Simulation summary

r2SCAN+U gives Li5Fe2Al3O10 [C2/m] an E_form of -2.58 eV/atom.
HSEsol gives Tl2PbBr6 [P21/c] (no spin) an E_form of -0.69 eV/atom.
r2SCAN predicts that Li4Mo3O11 [C2] has an E_form of -2.22 eV/atom.
PBE gives Li2SiF6 (lithium silicofluoride) [P312] an E_form of -3.10 eV/atom. Experiment gives Li2SiF6 (P321) a formation enthalpy of -2880 kJ/mol (298.15 K).
r2SCAN+rVV10 gives RbAuSi4As4 [P2/m] an E_form of -0.21 eV/atom.
r2SCAN predicts that Y4Cu3Ge5 [P-6m2] has an E_form of -0.74 eV/atom.
r2SCAN predicts that Li2TiAg2 [P4/nmm] has an E_form of -0.10 eV/atom.
r2SCAN predicts that KCo2In9 [P6/mmm] has an E_form of -0.11 eV/atom.
r2SCAN+U gives K14Co8O23 [C2/m] an E_form of -1.38 eV/atom.
r2SCAN+U predicts that Cs4Mn3F12 [Cmmm] has an E_form of -3.00 eV/atom.
r2SCAN predicts that TcSb [P63/mmc] has an E_form of 0.09 eV/atom.
r2SCAN+rVV10 predicts that Cs2CrP2 [P-1] has an E_form of -0.50 eV/atom.